First-principles data

ScTaO4 (space group P-1, No. 2) by DFT-r2SCAN -> enthalpy of formation -3.49 eV/atom
WMoGeSi3 (space group P4mm) by PET-MAD-S 1.6 (machine-learned potential) -> enthalpy of formation -0.27 eV/atom
GeO2 (space group P6_422, No. 181) by MACE-MPA-0 (machine-learned potential) -> enthalpy of formation -1.74 eV/atom; vs expt.: GeO2 (phase not stated): formation enthalpy -580 kJ/mol (298 K)
CdHfCl6 (space group R3, No. 146), two-dimensional structure, 1L nanosheet by PBE+D3(BJ) -> enthalpy of formation -1.63 eV/atom
Pt4SeS5Te2, two-dimensional structure by DFT-PBE (remark: doubtful: it includes the strain energy of another functional's geometry) -> enthalpy of formation -0.29 eV/atom
PbSbAsO6 (space group P312) by MACE-MPA-0 (machine-learned potential) -> enthalpy of formation -1.52 eV/atom
InGa2Al2As5 (space group I-4m2, No. 119) by DFT-PBEsol -> enthalpy of formation -0.32 eV/atom
La2AlGaO6 (space group R-3, No. 148) by DFT (LDA) (remark: doubtful: it includes the strain energy of another functional's geometry) -> enthalpy of formation -3.37 eV/atom
Ti2Pt3Se10 (space group P-3m1, No. 164) by PBE+D3(BJ) -> enthalpy of formation -0.65 eV/atom
Co2NiAg (space group P3m1, No. 156) by PET-OMat-S (machine-learned potential) -> enthalpy of formation 0.26 eV/atom
In2Al3GaN6 (space group P1, No. 1) by DFT-PBEsol -> enthalpy of formation -0.82 eV/atom
Tl3NS3 (space group R3m) by DFT-PBE -> enthalpy of formation 0.09 eV/atom
YNb2V4Sn6 (space group C222) by DFT-PBEsol (remark: doubtful: it includes the strain energy of another functional's geometry) -> enthalpy of formation -0.31 eV/atom
Cd4HgTe5 (space group Imm2) by DFT-PBEsol -> enthalpy of formation -0.33 eV/atom
HfTiSe2Te2 (space group P2/m, No. 10), two-dimensional structure, 1L nanosheet by DFT (LDA) (remark: doubtful: it includes the strain energy of another functional's geometry) -> enthalpy of formation -0.92 eV/atom
Hf3Nb5C2N6 (space group Amm2, No. 38) by DFT-r2SCAN -> enthalpy of formation -1.39 eV/atom
TiMoN2 (space group P-3m1, No. 164) by PET-MAD-S 1.6 (machine-learned potential) -> enthalpy of formation -1.15 eV/atom
TiZrNTe2 (space group R3m, No. 160), two-dimensional structure, 1L nanosheet by PBE+D3(BJ) -> enthalpy of formation -1.03 eV/atom
Na3BSe2S (space group Cc, No. 9) by DFT (LDA) -> enthalpy of formation -0.86 eV/atom
HfZr2TiO8 (space group I-42m, No. 121) by PW91 (remark: doubtful: it includes the strain energy of another functional's geometry) -> enthalpy of formation -3.36 eV/atom
CdSiN2 (space group R3m, No. 160) by WC (remark: doubtful: it includes the strain energy of another functional's geometry) -> enthalpy of formation -0.16 eV/atom
MgO by DFT (LDA) (remark: doubtful: it includes the strain energy of another functional's geometry) -> enthalpy of formation -3.06 eV/atom; vs expt.: formation enthalpy -601.23 kJ/mol (298 K, combustion calorimetry)
InAlP2 (space group P3m1, No. 156) by DFT-PBEsol -> enthalpy of formation -0.37 eV/atom
CoAgCuPd (space group P3m1) by DFT-PBEsol -> enthalpy of formation 0.28 eV/atom